{"compound": "SiO2(101) (α-cristobalite, 4.9 single silanols/nm²)", "system": "reaction O-AlH2(NEtMe2)* + NH3 → O-AlH(NH2)(NEtMe2)* + H2 (co-reactant's ligand exchange; following O-H* + AlH3(NEtMe2) → O-AlH2(NEtMe2)* + H2; the grafted Al is bonded to one O of the surface), slab area 1.63 nm² per cell", "method": "r2SCAN+rVV10", "lower limit on νi of the TS imaginary mode [cm^-1]": 218}